First-principles data

Q: What does r²SCAN+rVV10 give for a metal-ferroelectric-metal stack of (001)-oriented P4mm PbTiO3 and Pt(001) electrodes at zero bias (25 cation planes thick, ending in PbO, fcc Pt strained to fit the film, abrupt single-domain model, at the interface that the polarization points toward) (remark: not checked against measurements)?
A: The interfacial Pb–Pt contact density (Pb in the film, Pt in the electrode) is 6.6 per nm², the d_min(Pb_film–Pt_electrode) is 2.66 Å and the mean contact distance between the film's lead and the electrode's platinum atoms is 2.66 Å.